Compound  Symmetry  Case  Method  Remark  Surface energy σ [J/m^2]
VRh3  Pm-3m  (311) surface, 4.5 Å film  PET-MAD-S 1.6 (machine-learned potential)  -  2.68
AgAuZr₄  P4/mmm  (101) face, thickness t = 12.5 Å  r2SCAN+rVV10+SOC  doubtful: it includes the strain energy of another functional's geometry  2.13
VTi₃C₂P₂  P3m1  (11-20) face, thickness t = 6.2 Å  DFT (r2SCAN)  -  2.44
BaPdSn3  I4mm  (100) surface, 4.9 Å film  hybrid DFT (HSE06)  doubtful: it includes the strain energy of another functional's geometry  0.66
WTiSiC3  P3m1  (11-20) surface, 4.7 Å film  DFT (r2SCAN)  -  1.98
In3AlSb4  C2/m  (100) surface, 7.0 Å film  hybrid DFT (HSE06)  doubtful: it includes the strain energy of another functional's geometry  0.48
Be2HgZnS4  Cm  (010) surface, 7.3 Å film  hybrid DFT (HSE06)  -  0.23
In₃Ag₂  C2/m  (110) face, thickness t = 9.0 Å  DFT-PBEsol  -  0.56
SnPbSSe  R3m  (11-20) face, thickness t = 10.5 Å  hybrid DFT (HSE06)  doubtful: the cells may differ in a second way, such as a distortion that only some of them made, so their differences needn't come from the stated change  0.28
AlIn₂Sr₂  C2/m  (001) face, thickness t = 10.5 Å  r2SCAN+rVV10  -  0.76
PtTa  P4/nmm  (110) face, thickness t = 14.2 Å  DFT (r2SCAN)  -  2.16
Zr2PdAl2  P4/mbm  (100) surface, 9.7 Å film  hybrid DFT (HSE06)  doubtful: it includes the strain energy of another functional's geometry  2.02
Cu₂Au  I4/mmm  (110) face, thickness t = 8.6 Å  N12  doubtful: it includes the strain energy of another functional's geometry  1.15
Ba₄PoI₄  C2/m  (110) face, thickness t = 9.2 Å  DFT (r2SCAN)  -  0.41
Zn₂AgAu₂Sr  P-3m1  (10-10) face, thickness t = 11.6 Å  DFT (LDA)  doubtful: it includes the strain energy of another functional's geometry  1.19
CuPt₂Co  R-3m  (11-20) face, thickness t = 13.4 Å  DFT (LDA)  doubtful: it includes the strain energy of another functional's geometry  2.69